First-principles data

Al2BaNbO6 [I-42m, tetragonal] / r2SCAN / crystal density 5.974 g cm⁻³ / average nearest-neighbor distance 2.017 Å / cell length a 5.246 Å / lattice parameter c 7.681 Å / average distance from the Nb site to its 4 nearest neighbors 2.092 Å
LiS2 [Pa-3, cubic] / r2SCAN / crystal density 2.130 g cm⁻³ / average nearest-neighbor distance 2.185 Å / cell length a 6.052 Å / first-shell ⟨d⟩ at the S site 1.987 Å
CoPdSi2Sr2 [P-4m2, tetragonal] / PBEsol / crystal density 4.789 g cm⁻³ / average nearest-neighbor distance 2.624 Å / cell length a 3.988 Å / lattice parameter c 8.650 Å / average distance from the Pd site to its 4 nearest neighbors 2.354 Å
Ni2HfGe2 [I4/mmm] / r2SCAN / crystal density 10.17 g cm⁻³ / average nearest-neighbor distance 2.428 Å / cell length a 3.807 Å / lattice parameter c 9.937 Å / average distance from the Ni site to its 4 nearest neighbors 2.299 Å
Ba2CdSrTe4 [Imma, orthorhombic], Imma order with 46% unlike pairs / HSE06 / crystal density 5.373 g cm⁻³ / average nearest-neighbor distance 3.279 Å / cell length a 9.466 Å / b lattice parameter 9.471 Å / lattice parameter c 13.58 Å
Zn2PbSe4 [I-4] / r2SCAN / crystal density 5.870 g cm⁻³ / average nearest-neighbor distance 2.493 Å / cell length a 5.707 Å / lattice parameter c 11.36 Å / average distance from the Pb site to its 4 nearest neighbors 2.658 Å
Hg4Mg2SeTe5 [Cm, monoclinic] / r2SCAN / crystal density 6.435 g cm⁻³ / average nearest-neighbor distance 2.767 Å / cell length a 15.12 Å / b lattice parameter 4.584 Å / lattice parameter c 12.88 Å / β (conventional cell) 115.0 deg
GaNiSc [P-62m, hexagonal] / r2SCAN / crystal density 6.223 g cm⁻³ / average nearest-neighbor distance 2.561 Å / cell length a 6.794 Å / lattice parameter c 3.471 Å / average distance from the Sc site to its 11 nearest neighbors 2.837 Å
PbCd4Se5 [I-4] / PBEsol / crystal density 5.798 g cm⁻³ / average nearest-neighbor distance 2.669 Å / cell length a 9.816 Å / lattice parameter c 6.252 Å / average distance from the Pb site to its 4 nearest neighbors 2.919 Å
BiO6RuSr2 [Fm-3m, cubic] / HSE06 / crystal density 6.608 g cm⁻³ / average nearest-neighbor distance 2.170 Å / cell length a 8.360 Å / average distance from the Sr site to its 12 nearest neighbors 2.960 Å
Li3Sb2Y [P-3m1, trigonal] / PBEsol / crystal density 4.750 g cm⁻³ / average nearest-neighbor distance 2.784 Å / cell length a 4.497 Å / lattice parameter c 7.052 Å / average distance from the Y site to its 14 nearest neighbors 3.377 Å
BiGeK [P63mc, hexagonal] / r2SCAN / crystal density 5.198 g cm⁻³ / average nearest-neighbor distance 3.028 Å / cell length a 4.271 Å / lattice parameter c 12.97 Å / average distance from the K site to its 13 nearest neighbors 3.902 Å